Pu2Br5 [P2_1/m, monoclinic]; r2SCAN+rVV10; mean atoms-in-molecules (AIM) basin volume for Pu: 22.2 Å³; mean atoms-in-molecules (AIM) basin volume for Br: 34.3 Å³
BaCeAs2O8 [P-3, trigonal]; r2SCAN shifted to the HSE06 gap; lowest photon energy with direct absorption coefficient α_dir ≥ 1 μm⁻¹: 3.62 eV; theoretical energy difference ΔE (absorption onset minus band gap): 0.23 eV; lowest photon energy with direct absorption coefficient α_dir ≥ 10 μm⁻¹: 3.94 eV; absorption coefficient at 589 nm from direct transitions: 0.00 per μm; ideal solar cell efficiency for a 0.5 μm thick absorber with direct absorption only: 0.9 %
ZrInCuTe2Se [Cmcm, orthorhombic]; r2SCAN+rVV10; Fermi-level DOS including spin-orbit effects: 0.013 per eV per atom
CuNi4Y2As3 [P-4m2, tetragonal]; r2SCAN meta-GGA; shortest Ni–As distance: 2.29 Å; shortest Ni–Cu distance: 2.34 Å; shortest Y–As distance: 3.04 Å
ScPd6O8 [Fm-3m, cubic]; r2SCAN meta-GGA; Pd 4d orbital occupancy per atom: 8.5; centre of gravity of the occupied Pd 4d states with respect to the Fermi energy: -2.13 eV; Sc 3d orbital occupancy per atom: 1.1; centre of gravity of the occupied Sc 3d states with respect to the Fermi energy: -4.08 eV; O 2p orbital occupancy per atom: 4.9; centre of gravity of the occupied O 2p states with respect to the Fermi energy: -4.24 eV
ThCe3Rb3Se8 [R-3m, rhombohedral]; r2SCAN+rVV10 shifted to the HSE06 gap; lowest photon energy with direct absorption coefficient α_dir ≥ 1 μm⁻¹: 3.14 eV; theoretical energy difference ΔE (absorption onset minus band gap): 0.12 eV; lowest photon energy with direct absorption coefficient α_dir ≥ 10 μm⁻¹: 4.97 eV; absorption coefficient at 589 nm from direct transitions: 0.00 per μm; ideal solar cell efficiency for a 0.5 μm thick absorber with direct absorption only: 2.4 %
Pu2ZnF8 [C2/m, monoclinic]; r2SCAN+U; absolute value of the spin moment μ_S at the Pu site (SOC included): 4.19 μ_B
Ga2MoNb3C2 [P3m1, trigonal]; r2SCAN meta-GGA; real part of the dielectric constant at a wavelength of 633 nm: 8.8; imaginary part of the relative permittivity at 633 nm: 17
Y4In3Al [P4/mmm]; r2SCAN meta-GGA; Y 4d orbital occupancy per atom: 2.1; centre of gravity of the occupied Y 4d states with respect to the Fermi energy: -2.08 eV; In 5s orbital occupancy per atom: 1.2; centre of gravity of the occupied In 5s states with respect to the Fermi energy: -5.96 eV; In 5p orbital occupancy per atom: 2.2; centre of gravity of the occupied In 5p states with respect to the Fermi energy: -2.29 eV
UTh2La3N6 [C2/m, monoclinic]; r2SCAN meta-GGA; Th 5f orbital occupancy per atom: 0.6; centre of gravity of the occupied Th 5f states with respect to the Fermi energy: -2.72 eV; U 6d orbital occupancy per atom: 1.8; centre of gravity of the occupied U 6d states with respect to the Fermi energy: -3.79 eV; U 5f orbital occupancy per atom: 2.6; centre of gravity of the occupied U 5f states with respect to the Fermi energy: -1.82 eV
Al2ZnPd2Mg [P-3m1, trigonal]; r2SCAN meta-GGA; formation enthalpy: -0.59 eV atom⁻¹
Cu3MnO6 [Cmmm]; r2SCAN+U; cell volume per atom: 9.9 A^3/atom
MnCrHf [Imma, orthorhombic]; r2SCAN meta-GGA; magnetic moment: 0.02 μB per atom
C15H13MnN2O4 [P-1, triclinic]; r2SCAN + SOC; r2SCAN gap with SOC: 2.26 eV
Zn4FrP3 [P4/mmm, tetragonal]; r2SCAN meta-GGA; cell volume per atom: 21.9 A^3/atom
CdBrCl [P3m1, trigonal]; r2SCAN + SOC; r2SCAN gap with SOC: 3.43 eV